Task: estimate the HSE06//r2SCAN+rVV10 result for the reaction HCl(g) → HCl(surface, split or whole) on hydroxylated α-Al2O3(1-102), with 4.1 terminal OH and 4.1 bridging OH per nm², after adsorbing 6.6 HCl per nm² (1.22 nm^2 surface supercell) (remark: not checked against measurements; a rebuilt layer, which a real surface needn't reach; the starting surface has a lower form).
Answer: mean energy change of the reaction on going from zero to this coverage -1.13 eV and mean ΔE_rxn from 4.9 nm⁻² up to this coverage -0.18 eV

Task: estimate the (RPA+rSE)@PBEsol//r2SCAN+rVV10 result for the reaction H2S(g) → S(surface) + H2(g) on S/Ge(100), coverage 0.8 S nm⁻², adsorbed on the clean p(2×2) buckled-dimer reconstruction (1.28 nm^2 surface supercell) (remark: r2SCAN+rVV10 missed its lab check on metals).
Answer: mean energy change of the reaction on going from zero to this coverage -0.85 eV